DFT results

* C13H14N2O4S2 (space group P21): r²SCAN+rVV10 N 2p PDOS per atom integrated over occupied states 4.3, occupied N 2p band center relative to the valence band maximum -4.62 eV, S 3p PDOS per atom integrated over occupied states 1.5, occupied S 3p band center relative to the valence band maximum -6.94 eV
* Cu5AuZn7 (space group Imm2): r²SCAN Cu 3d PDOS per atom integrated over occupied states 9.8, DOS-weighted average of E − EF over occupied Cu 3d states -3.36 eV, Au 5d PDOS per atom integrated over occupied states 9.8, DOS-weighted average of E − EF over occupied Au 5d states -4.61 eV, Zn 3d PDOS per atom integrated over occupied states 10, DOS-weighted average of E − EF over occupied Zn 3d states -7.63 eV
* Sr2Sc2Bi2S (space group I4/mmm): r²SCAN+rVV10 Sc 3d PDOS per atom integrated over occupied states 2.0, DOS-weighted average of E − EF over occupied Sc 3d states -2.55 eV, Bi 6s PDOS per atom integrated over occupied states 1.8, DOS-weighted average of E − EF over occupied Bi 6s states -11.40 eV, Bi 6p PDOS per atom integrated over occupied states 4.5, DOS-weighted average of E − EF over occupied Bi 6p states -2.86 eV
* KH3PO3F (space group P21/c): r²SCAN O 2p PDOS per atom integrated over occupied states 5.0, occupied O 2p band center relative to the valence band maximum -2.18 eV, F 2p PDOS per atom integrated over occupied states 5.7, occupied F 2p band center relative to the valence band maximum -2.69 eV
* Ag2Zn5Ga5 (space group C2/m): r²SCAN Ag 4d PDOS per atom integrated over occupied states 9.8, DOS-weighted average of E − EF over occupied Ag 4d states -5.40 eV, Zn 3d PDOS per atom integrated over occupied states 10, DOS-weighted average of E − EF over occupied Zn 3d states -7.86 eV, Ga 4s PDOS per atom integrated over occupied states 1.4, DOS-weighted average of E − EF over occupied Ga 4s states -5.93 eV
* C12H14CdCl4N2 (space group P21/c): r²SCAN+rVV10 N 2p PDOS per atom integrated over occupied states 3.9, occupied N 2p band center relative to the valence band maximum -7.71 eV, H 1s PDOS per atom integrated over occupied states 0.6, occupied H 1s band center relative to the valence band maximum -6.20 eV, Cd 4d PDOS per atom integrated over occupied states 10, occupied Cd 4d band center relative to the valence band maximum -6.59 eV
* BaLaMg2Sn2 (space group P-3m1): r²SCAN Sn 5s PDOS per atom integrated over occupied states 1.6, DOS-weighted average of E − EF over occupied Sn 5s states -7.60 eV, Sn 5p PDOS per atom integrated over occupied states 3.9, DOS-weighted average of E − EF over occupied Sn 5p states -2.15 eV
* Y5Rh2Cu (space group I4/mcm): r²SCAN Y 4d PDOS per atom integrated over occupied states 2.0, DOS-weighted average of E − EF over occupied Y 4d states -1.86 eV, Rh 4d PDOS per atom integrated over occupied states 8.4, DOS-weighted average of E − EF over occupied Rh 4d states -2.65 eV, Cu 3d PDOS per atom integrated over occupied states 9.7, DOS-weighted average of E − EF over occupied Cu 3d states -2.86 eV
* silver bismuth ditelluride (AgBiTe2) (space group Pnma): r²SCAN+rVV10 Ag 4d PDOS per atom integrated over occupied states 9.9, occupied Ag 4d band center relative to the valence band maximum -3.90 eV, Bi 6s PDOS per atom integrated over occupied states 2.0, occupied Bi 6s band center relative to the valence band maximum -10.74 eV, Bi 6p PDOS per atom integrated over occupied states 2.6, Te 5s PDOS per atom integrated over occupied states 1.8
* Sc6SbTe2 (space group Pnma): r²SCAN Sc 3d PDOS per atom integrated over occupied states 2.0, DOS-weighted average of E − EF over occupied Sc 3d states -1.48 eV, Sb 5s PDOS per atom integrated over occupied states 1.5, DOS-weighted average of E − EF over occupied Sb 5s states -10.24 eV, Sb 5p PDOS per atom integrated over occupied states 4.0, DOS-weighted average of E − EF over occupied Sb 5p states -3.46 eV
* Co5Ni4Pt4 (space group I4/m): r²SCAN Co 3d PDOS per atom integrated over occupied states 7.7, DOS-weighted average of E − EF over occupied Co 3d states -2.85 eV, Ni 3d PDOS per atom integrated over occupied states 8.8, DOS-weighted average of E − EF over occupied Ni 3d states -2.16 eV, Pt 5d PDOS per atom integrated over occupied states 9.0, DOS-weighted average of E − EF over occupied Pt 5d states -3.92 eV
* BaLa2TiO5 (space group Immm): r²SCAN+U Ba 5p PDOS per atom integrated over occupied states 5.9, DOS-weighted average of E − EF over occupied Ba 5p states -14.38 eV, La 5d PDOS per atom integrated over occupied states 1.4, DOS-weighted average of E − EF over occupied La 5d states -4.83 eV, La 4f PDOS per atom integrated over occupied states 0.2, DOS-weighted average of E − EF over occupied La 4f states -3.99 eV
* Pb2Bi2Se5 (space group P-3m1): r²SCAN+rVV10 Pb 6s PDOS per atom integrated over occupied states 1.9, occupied Pb 6s band center relative to the valence band maximum -7.37 eV, Pb 6p PDOS per atom integrated over occupied states 1.6, Bi 6s PDOS per atom integrated over occupied states 2.0, occupied Bi 6s band center relative to the valence band maximum -10.48 eV, Bi 6p PDOS per atom integrated over occupied states 2.3
* C7H6N2O3 (space group P21/c): r²SCAN+rVV10 C 2p PDOS per atom integrated over occupied states 2.7, occupied C 2p band center relative to the valence band maximum -4.89 eV, H 1s PDOS per atom integrated over occupied states 0.6, occupied H 1s band center relative to the valence band maximum -6.05 eV, O 2p PDOS per atom integrated over occupied states 4.4, occupied O 2p band center relative to the valence band maximum -4.05 eV
* Fr2CuCrS4 (space group Fddd): r²SCAN+rVV10 Cu 3d PDOS per atom integrated over occupied states 9.6, DOS-weighted average of E − EF over occupied Cu 3d states -2.69 eV, Cr 3d PDOS per atom integrated over occupied states 4.9, DOS-weighted average of E − EF over occupied Cr 3d states -3.04 eV, S 3p PDOS per atom integrated over occupied states 4.8, DOS-weighted average of E − EF over occupied S 3p states -2.92 eV
* BaFeGa3 (space group Pm-3m): r²SCAN Ba 5p PDOS per atom integrated over occupied states 5.9, DOS-weighted average of E − EF over occupied Ba 5p states -13.74 eV, Fe 3d PDOS per atom integrated over occupied states 6.9, DOS-weighted average of E − EF over occupied Fe 3d states -2.68 eV, Ga 4s PDOS per atom integrated over occupied states 1.4, DOS-weighted average of E − EF over occupied Ga 4s states -6.29 eV
* RuIrCuSi (space group F-43m): r²SCAN Si 3p PDOS per atom integrated over occupied states 2.8, DOS-weighted average of E − EF over occupied Si 3p states -5.00 eV
* UO2F2 (space group R-3m): r²SCAN+rVV10 F 2p PDOS per atom integrated over occupied states 5.5, occupied F 2p band center relative to the valence band maximum -3.38 eV
* SrLaNi4 (space group F-43m): r²SCAN La 5d PDOS per atom integrated over occupied states 2.8, DOS-weighted average of E − EF over occupied La 5d states -2.49 eV, La 4f PDOS per atom integrated over occupied states 0.3, DOS-weighted average of E − EF over occupied La 4f states -1.71 eV, Ni 3d PDOS per atom integrated over occupied states 8.9, DOS-weighted average of E − EF over occupied Ni 3d states -1.68 eV
* NaBaLaH6 (space group P3): r²SCAN H 1s PDOS per atom integrated over occupied states 1.4, occupied H 1s band center relative to the valence band maximum -1.16 eV
* KOs(PO4)2 (space group R-3): r²SCAN O 2p PDOS per atom integrated over occupied states 5.0, occupied O 2p band center relative to the valence band maximum -3.94 eV
* C10H10BrF6N2P (space group P21/c): r²SCAN+rVV10 C 2p PDOS per atom integrated over occupied states 2.9, occupied C 2p band center relative to the valence band maximum -4.31 eV, H 1s PDOS per atom integrated over occupied states 0.7, occupied H 1s band center relative to the valence band maximum -5.31 eV, P 3p PDOS per atom integrated over occupied states 0.8, occupied P 3p band center relative to the valence band maximum -7.12 eV
* RuGa6 (space group Cmcm): r²SCAN Ru 4d PDOS per atom integrated over occupied states 7.5, DOS-weighted average of E − EF over occupied Ru 4d states -2.96 eV, Ga 4s PDOS per atom integrated over occupied states 1.1, DOS-weighted average of E − EF over occupied Ga 4s states -6.46 eV, Ga 4p PDOS per atom integrated over occupied states 1.9, DOS-weighted average of E − EF over occupied Ga 4p states -4.65 eV
* Ta3B4 (space group Immm): r²SCAN Ta 5d PDOS per atom integrated over occupied states 4.0, DOS-weighted average of E − EF over occupied Ta 5d states -4.14 eV, B 2p PDOS per atom integrated over occupied states 2.5, DOS-weighted average of E − EF over occupied B 2p states -5.87 eV